Computed values

1. YCo2Ga2 [P4/nmm], (100) surface, 6.0 Å film: MACE-MPA-0 (machine-learned potential) specific surface energy 1.45 J m-2
2. Hg5Se2Te3 [I-4m2, no. 119], (100) face, 9.0 Å slab: PBEsol+D3(BJ) electron affinity 4.19 eV
3. Bi3AsSe3 [P21/m, no. 11], Te_Se defect (site 1 of 3), on 1 of 12 sublattice sites: MS1 (remark: doubtful: it includes the strain energy of another functional's geometry) energy of substitution 0.03 eV
4. TiMoGe4 [F222, no. 22], (110) face, 8.5 Å slab: r2SCAN electron affinity 4.22 eV
5. Fe5Pd7 [C2/m], (100) surface, 6.6 Å film: PBEsol calculated band-gap energy 0.00 eV
6. AgCuIn4 [Fmmm]: r2SCAN a-axis lattice constant 9.523 Å, b-axis length 9.523 Å, c 11.21 Å
7. Ca2CuFeO3S, film with its surfaces parallel to the (100) planes, ~8 Å thick, outermost Fe replaced by Co: HSE12s magnetic moment per atom 0.56 μB per atom
8. Al3PAs2 [I-4m2, no. 119], (100) face, 6.0 Å slab: HSE06 valence band maximum below the vacuum level 5.88 eV
9. La2PtCuGe4 [Amm2, no. 38], (010) face, 10.9 Å slab: PBEsol specific surface energy 1.24 J m-2
10. VCr [Cmmm], (010) surface, 8.3 Å film: LDA calculated band-gap energy 0.00 eV
11. YZrP2 [R-3m, no. 166]: r2SCAN+D3(BJ) calculated band-gap energy 0.00 eV
12. Ta2WMoS8 [P3m1, no. 156], W_Ta⁰ defect (site 1 of 2), periodic cell with 48 atoms: r2SCAN+D3(BJ) average outward displacement of the defect's nearest neighbors -0.029 Å, largest displacement magnitude among host-lattice atoms 0.043 Å